formula; space group; system; theory; remark; result
tetragonal BaSb7O9; P4/mmm, #123; -; PBEsol; -; V/N 16.1 Å3/atom
trigonal Au5In2Sn2 intermetallic; P-3m1, #164; at 1 GPa; LDA; doubtful: it relaxed to a cell whose proportions differ from the given one's by over 8%; theoretical energy gap 0.00 eV